DFT results

PBE+D3 predicts that N replacing O (N_O) in α-quartz GeO2 (space group P3_121, No. 152) (substitution level 1/18) (remark: doubtful: it includes the strain energy of another functional's geometry) has a substitution energy of 3.99 eV. PBEsol predicts that Co replacing Ni (Co_Ni) in rammelsbergite (NiAs2) (substitution level 1/8) has a substitution energy of -0.22 eV. vdW-DF2 gives O substituting for F in LiF (space group Fm-3m) (1 in 27) a substitution energy of 4.47 eV. PBE+D4 gives Te replacing Br (Te_Br) in SiPBr (space group Ima2, No. 46) (substitution level 1/10) (remark: doubtful: it includes the strain energy of another functional's geometry) a substitution energy of 1.17 eV.